DFT results

In18GeSb6S35 (#6) / HSEsol / theoretical band gap: 1.49 eV
Sm2Zr2O5S2 (#139) / HSE06 (remark: 4f levels left out) / theoretical band gap: 3.37 eV
inverse perovskite Ca3SnO / HSE06 / theoretical band gap: 0.35 eV
SrLaMgPN4 (#82) / HSE06 / theoretical band gap: 3.64 eV